DFT results

Cs3Bi2Br9 (space group P-3m1), +1.5% uniaxial strain along [1-100] / PBE+D4 / computed band gap Eg 2.4 eV [measured: unstrained Cs3Bi2Br9 (P-3m1): band gap 2.5 eV]